Simulation summary

- CoSi2 [Fm-3m], Ga_Si defect: DFT-r2SCAN point-defect relaxation volume from a 192-site supercell calculation 3.5 Å^3, shortest defect–Co distance 2.37 Å, net atomic charge of the Ga defect atom from Bader analysis 0.49 e
- BCl3 on TiN(111) with the next N layer replaced by a full layer of O, not dissociated, surface concentration 1.08E14 cm-2: r2SCAN+rVV10 (remark: an idealized termination) closest-contact distance between adsorbate Cl and surface Ti atoms not bonded to each other 3.90 Å, largest B-Cl bond length change upon adsorption 0.002 Å